## Nb₃SBr₄Cl₃ (P3m1), wavelength: 355, thickness: 2000, diameter: 50, bias: 3, gap: HSE06, bands: semilocal
HSE06, with r²SCAN's spin-orbit correction results
calculated energy gap of the photodiode's absorbing layer: 1.61 eV

## MgCd₂Te₃ (Cc)
r²SCAN+rVV10 results
κ_ph,a (300 K, r2SCAN BTE): 3.59 W m-1 K-1
b-axis lattice thermal conductivity at 300 K from the Boltzmann transport equation with r2SCAN: 3.25 W m-1 K-1
lattice thermal conductivity κ_L in the c direction at 300 K from the phonon BTE with the r2SCAN functional: 3.55 W m-1 K-1
phonon mean free path at 50% cumulative lattice thermal conductivity at 300 K (BTE, r2SCAN): 170.4 nm
isotropic average of the lattice thermal conductivity tensor at 300 K without isotopic disorder (phonon Boltzmann equation, r2SCAN meta-GGA): 3.46 W m-1 K-1
Γ_4ph/Γ_total of heat-carrying phonons at 300 K (r2SCAN, BTE): 26.2 %

## HfIn₄C₄ (P3̄m1)
DFT (PBEsol) results
E_f: 0.65 eV/atom

## CaPdGa (Pnma)
r2SCAN meta-GGA results
mean atomic volume: 20.1 A^3/atom

## CuSn₂Sb₃ (Cc)
r²SCAN+rVV10 results
light transmittance τ_v of a layer of thickness 10 nm under daylight illumination: 27 %
plasmonic quality factor −ε_1/ε_2 at 1064 nm: 0.00
power reflection coefficient at 1064 nm: 51 %
difference in reflectivity between polarization directions at a wavelength of 1064 nm: 2 points

## Na₂Sc(CO₃)(PO₄) (P2₁/m)
PBE0 results
E_f: -2.45 eV/atom

## Ca2Pt3Sn5 (Cmc21), (010) surface
r2SCAN meta-GGA results
surface energy γ: 0.80 J m⁻²

## AuGaTeS (Cc)
strained cells' stresses (r²SCAN+rVV10) results
longitudinal elastic stiffness given to AMSET: 55 GPa